Compound & Symmetry & Functional & Result \\
\hline
AuCuO$_2$ & P6$_3$/mmc, no. 194 & r2SCAN meta-GGA & optical dielectric constant (real part, 633 nm) 2.2; optical dielectric constant (imaginary part, 633 nm) 7.7 \\
P$_2$TeSe$_6$ & R3, no. 146 & r2SCAN with spin–orbit coupling & valence-band spin-splitting energy 70 meV; SOC-induced conduction-band spin splitting 270 meV \\
Nb$_{2}$VPt & #131 & r2SCAN meta-GGA & unscreened free-carrier plasma energy ħω_p 2.74 eV; minimum unscreened plasma energy over polarizations 2.44 eV; lowest plasmon frequency 13.71 eV; localised surface plasmon Q factor (−ε$_1$/ε$_2$) for 633 nm light 0.14; solar absorptivity of the opaque material 34 %; luminous transmittance of a 10 nm thick film 14 % \\
NpMg$_3$Li$_2$S$_6$ & C2/m, no. 12 & r2SCAN meta-GGA & m$_e$* (⊥ ab) 5.7 m_e; electron effective mass along [010] 10 m_e; electron effective mass along the a axis 24 m_e \\
Sb3AsSe6 & P21/m & r2SCAN+rVV10 & in-plane electron mass 0.24 m_e; density-of-states mass of conduction electrons 0.56 m_e; CB effective density of states at room temperature 1.1e+19 per cm³; E$_{CB2}$ − E$_{CB1}$ 0.47 eV; effective mass of holes 0.49 m_e; hole effective mass parallel to the layers 0.47 m_e \\
AuHfSi & C2/m, no. 12 & r2SCAN meta-GGA & average Hf Bader charge 1.60 e; average Au Bader charge -1.12 e; average Si Bader charge -0.47 e \\
Zn$_2$SrN$_2$ & C2/m, no. 12 & r2SCAN meta-GGA & cell volume per atom 13.5 Å³ per atom \\
La2HfIr4Ge3 & P-4m2 & r2SCAN meta-GGA & average La Bader charge 1.60 e; average Hf Bader charge 1.59 e; average Ir Bader charge -1.26 e; average Ge Bader charge 0.09 e \\
Sc2Ir3Zn & P-3m1 & r2SCAN meta-GGA & 3d orbital population per Sc atom (occupied states) 1.9; centroid of the occupied Sc 3d PDOS (E$_F$ = 0) -2.80 eV; 5d orbital population per Ir atom (occupied states) 8.2; centroid of the occupied Ir 5d PDOS (E$_F$ = 0) -2.61 eV; 3d orbital population per Zn atom (occupied states) 10; centroid of the occupied Zn 3d PDOS (E$_F$ = 0) -6.91 eV \\
Zn$_3$Ta & Pm$\bar{3}$m, no. 221 & r2SCAN meta-GGA & ε″ (interband, 3 eV) 14; ε″ (interband, 5 eV) 11 \\
MoAcO$_4$Br & C2/m, no. 12 & r2SCAN shifted to the HSE06 gap & direct-transition absorption onset at α = 1 × 10⁴ cm⁻¹ 4.10 eV; theoretical blueshift of the absorption onset from the bandgap 0.71 eV; direct-transition absorption onset at α = 10 × 10⁴ cm⁻¹ 4.73 eV; direct-transition absorption coefficient α(589 nm) 0.00 per μm; theoretical maximum power conversion efficiency of a 0.5 μm thick solar cell from direct absorption 0.1 % \\
PuTlGe$_2$Br$_8$ & P$\bar{1}$, no. 2 & r2SCAN+rVV10 & E above hull 72 meV atom⁻¹; E$_{coh}$ 3.20 eV/atom; density 5.00 g/cm^3; energy of formation including the spin-orbit interaction -1.003 eV/atom \\
TiAuIn & P63/mmc & r2SCAN meta-GGA & Au–In nearest-neighbor distance 2.69 Å; Ti–Ti nearest-neighbor distance 3.00 Å \\
TlRbCsBr$_3$ & P2$_1$/m, no. 11 & r2SCAN+rVV10 & hole mass 9° off the a-axis 3.1 m_e; hole eff. mass (b direction) 7.5 m_e; hole effective mass at 9° from the normal to the ab plane 11 m_e \\
Li$_2$VF$_5$·H$_2$O & P$\bar{1}$, no. 2 & r2SCAN+U & abs(C$_Q$) for O 7.64 MHz; frequency of the uppermost O NQR line 2.10 MHz \\
Ga$_3$ZnNi$_{12}$ & P4/mmm, no. 123 & r2SCAN meta-GGA & partial DOS of Ni 3d states at E$_F$ per eV and Ni atom 0.57; partial DOS of Zn 3d states at E$_F$ per eV and Zn atom 0.023; partial DOS of Ga 4s states at E$_F$ per eV and Ga atom 0.12; partial DOS of Ga 4p states at E$_F$ per eV and Ga atom 0.13 \\